Computed values

Compound & Symmetry & Theory & Result \\
\hline
Hf3Mn8Ga & P3m1 & DFT-r2SCAN & largest spin magnetic moment in an atom-centered sphere 3.14 μB \\
FeRuO$_4$ (iron ruthenium oxide) & I4$_1$md, #109 & r²SCAN+U & largest spin magnetic moment in an atom-centered sphere 3.89 μB; avg. spin splitting (VBM − 1 eV to VBM) 0.140 eV; mean spin splitting ⟨ΔE$_s$⟩ of the empty bands (lowest 1 eV) 0.060 eV; energy change from the most favourable altermagnetic order to the most favourable competing order 38 meV per magnetic atom \\
Cs2AgCrI6 & Fm-3m & r²SCAN+U+rVV10 & largest spin magnetic moment in an atom-centered sphere 3.34 μB \\
CmPt$_2$ & Fd$\bar{3}$m, #227 & DFT-r2SCAN & largest spin magnetic moment in an atom-centered sphere 6.87 μB \\
Rb2TlCrBr6 & P21/c & r²SCAN+U+rVV10 & largest spin magnetic moment in an atom-centered sphere 2.94 μB; energy change from the most favourable altermagnetic order to the most favourable competing order -2.6 meV per magnetic atom \\
Sr$_3$LaFe$_2$Ta$_2$O$_{12}$ & P1, #1 & r²SCAN+U & largest spin magnetic moment in an atom-centered sphere 4.02 μB \\
Ra$_2$NpAmO$_6$ (radium neptunium americium oxide) & P$\bar{1}$, #2 & r²SCAN+U & largest spin magnetic moment in an atom-centered sphere 5.21 μB \\
intermetallic Nb$_2$VFe$_3$ & P6$_3$/mmc, #194 & DFT-r2SCAN & largest spin magnetic moment in an atom-centered sphere 2.41 μB; energy change from the most favourable altermagnetic order to the most favourable competing order -263 meV per magnetic atom \\
intermetallic V$_{12}$IrAl$_3$ & Pmmm, #47 & DFT-r2SCAN & largest spin magnetic moment in an atom-centered sphere 0.43 μB \\
Cr$_4$ZnC$_2$As & P$\bar{6}$m2, #187 & DFT-r2SCAN & largest spin magnetic moment in an atom-centered sphere 2.03 μB; energy change from the most favourable altermagnetic order to the most favourable competing order -28 meV per magnetic atom \\
V$_7$(PO$_4$)$_6$ & P$\bar{1}$, #2 & r²SCAN+U & largest spin magnetic moment in an atom-centered sphere 2.23 μB \\
Ag3 Mg2 Se6 U1 & C2/m & DFT-r2SCAN & largest spin magnetic moment in an atom-centered sphere 1.47 μB \\
intermetallic Ti$_3$Ni$_2$Pd$_3$ & Immm, #71 & DFT-r2SCAN & largest spin magnetic moment in an atom-centered sphere 0.71 μB \\
Hf$_2$CrB$_2$ (hafnium chromium boride) & P4/mbm, #127 & DFT-r2SCAN & largest spin magnetic moment in an atom-centered sphere 1.84 μB; energy change from the most favourable altermagnetic order to the most favourable competing order -142 meV per magnetic atom \\
intermetallic V$_2$CrIr$_5$ & Pbam, #55 & DFT-r2SCAN & largest spin magnetic moment in an atom-centered sphere 2.63 μB; energy change from the most favourable altermagnetic order to the most favourable competing order -50 meV per magnetic atom \\
Rb3AgCu2F9 & P-1 & r²SCAN+U & largest spin magnetic moment in an atom-centered sphere 0.79 μB \\
intermetallic Sc$_4$CoRh$_2$Zn & R$\bar{3}$m, #166 & DFT-r2SCAN & largest spin magnetic moment in an atom-centered sphere 1.37 μB \\
intermetallic La$_2$FeGa$_{10}$ & I4/mmm, #139 & DFT-r2SCAN & largest spin magnetic moment in an atom-centered sphere 2.33 μB \\
intermetallic Zr$_5$Co$_4$Ni & P4/mmm, #123 & DFT-r2SCAN & largest spin magnetic moment in an atom-centered sphere 1.54 μB \\
Ta2MnNi9 & P4/mmm & DFT-r2SCAN & largest spin magnetic moment in an atom-centered sphere 3.87 μB \\
ZrTiSn & I4/mmm & DFT-r2SCAN & largest spin magnetic moment in an atom-centered sphere 0.85 μB \\
V$_2$CoGe (vanadium cobalt germanide) & P2$_1$/m, #11 & DFT-r2SCAN & largest spin magnetic moment in an atom-centered sphere 1.43 μB \\
intermetallic Mn$_5$Rh$_6$Al & Immm, #71 & DFT-r2SCAN & largest spin magnetic moment in an atom-centered sphere 3.89 μB \\
Y2MnC2 & Pnma & DFT-r2SCAN & largest spin magnetic moment in an atom-centered sphere 1.11 μB \\